Simulation summary

gaseous TeMe(OSiMe3), name: methyl(trimethylsiloxo)tellurium
functional: binary-encounter-Bethe (BEB) theory on Hartree-Fock orbitals with an ωB97M-V threshold
remark: not checked against measurements
total cross section for ionization by electron impact at 8 eV: 0.0509 Å²
total cross section for ionization by electron impact at 10 eV: 0.753 Å²
total cross section for ionization by electron impact at 12 eV: 1.59 Å²
total cross section for ionization by electron impact at 15 eV: 3.44 Å²
total cross section for ionization by electron impact at 20 eV: 8.17 Å²
total cross section for ionization by electron impact at 30 eV: 14.8 Å²

gaseous Ta(NtBu), name: (tert-butylimido)tantalum
functional: binary-encounter-Bethe (BEB) theory on G0W0 levels//ωB97X-D3(BJ)
remark: not checked against measurements
total cross section for ionization by electron impact at 8 eV: 0.612 Å²
total cross section for ionization by electron impact at 10 eV: 1.90 Å²
total cross section for ionization by electron impact at 12 eV: 3.38 Å²
total cross section for ionization by electron impact at 15 eV: 6.06 Å²
total cross section for ionization by electron impact at 20 eV: 10.7 Å²
total cross section for ionization by electron impact at 30 eV: 16.5 Å²

gaseous Ni(C2H4)(CO)3, name: tricarbonyl(ethylene)nickel
functional: binary-encounter-Bethe (BEB) theory on G0W0 levels//ωB97X-D3(BJ)
remark: not checked against measurements
total cross section for ionization by electron impact at 8 eV: 0.00568 Å²
total cross section for ionization by electron impact at 10 eV: 0.442 Å²
total cross section for ionization by electron impact at 12 eV: 1.03 Å²
total cross section for ionization by electron impact at 15 eV: 2.06 Å²
total cross section for ionization by electron impact at 20 eV: 5.16 Å²
total cross section for ionization by electron impact at 30 eV: 10.7 Å²

gaseous InMePh, name: methyl(phenyl)indium
functional: binary-encounter-Bethe (BEB) theory on G0W0 levels//ωB97X-D3(BJ)
remark: not checked against measurements
total cross section for ionization by electron impact at 8 eV: 0.171 Å²
total cross section for ionization by electron impact at 10 eV: 0.985 Å²
total cross section for ionization by electron impact at 12 eV: 2.32 Å²
total cross section for ionization by electron impact at 15 eV: 5.01 Å²
total cross section for ionization by electron impact at 20 eV: 9.81 Å²
total cross section for ionization by electron impact at 30 eV: 16.5 Å²